Simulation summary

We ran DFT-PBEsol on Ga2AlP3 (space group P3m1, no. 156) and found that its V/N is 20.2 A^3/atom.
When a neutral Se-on-S antisite in TiSSe (space group P-3m1) (24-atom cell) is calculated with PBE+D3(BJ), the average nearest-neighbor outward relaxation at the defect site is 0.037 Å and the maximum host-atom displacement is 0.039 Å.
When a (10-10)-oriented surface of Ta2VC3 (space group P-3m1, no. 164) (5.4 Å film) is calculated with DFT-PBE, the ⟨d_NN⟩ is 2.006 Å, the film thickness measured between the outermost atomic centers is 4.189 Å and the minimum atomic pair distance r_min is 1.939 Å.
We ran DFT-PBEsol on the neutral O vacancy (V_O) (site 1 of 3) in GeSi2O6 (space group C2, no. 5) (36-atom cell, from the pure elements) and found that its E_form is 3.99 eV.